Calculated properties

[CHGNet 0.3.0 (machine-learned potential)] tantalum pentoxide (Ta2O5) (space group Cmmm), uniaxial strain ε = +2% along [010] (remark: without LO-TO splitting): highest Γ-point phonon frequency = 813 cm^-1
[LAK] Br1 Cs2 I1 O6 (space group Cm): theoretical lowest direct bandgap = 3.598 eV
[MACE-MPA-0 (machine-learned potential)] Mg7V (space group Fm-3m) (remark: not the ground state): V/N = 21.7 Å³ per atom
[DFT (PBE)] Cd1 Cu1 O2 (space group R3m), uniaxial strain ε = +0.5% along [0001] (remark: doubtful): average lateral strain = -0.287 %
[DFT (PBEsol)] Cu1 Sn2 Zn3 (space group Pmm2), (100)-plane biaxial strain: +0.5%: density of states within about 0.2 eV of the Fermi energy = 0.316 states/eV per atom, mean in-plane stress σ∥ (positive = tensile) = 0.650 GPa
[PET-MAD-S 1.6+D3(BJ) (machine-learned potential)] Ru4GeSi3 (space group R3), +3.6% biaxial strain in the (11-20) plane, other dimensions held (remark: without LO-TO splitting): highest Γ-point phonon frequency = 392 cm^-1
[DFT (PBEsol)] B2 rubidium chloride, uniaxial strain ε = +1.2% along [110]: density ρ = 3.399 g/cm^3, mean nearest-neighbour (NN) spacing = 3.353 Å, minimum first-shell distance around Cl = 3.353 Å, distance from Cl to its farthest first-shell neighbor = 3.393 Å, average lateral strain = -0.329 %; vs measured: unstrained RbCl (cubic, Fm-3m): density 2.8 g/cm³ (given as specific gravity)
[revPBE+D3(BJ)] S1 Sb2 Se1 Te1 (space group R3m), (0001) biaxial strain, ε∥ = +1.5%, ε⊥ = 0: hole effective mass mh* harmonically averaged over directions = 0.229 m₀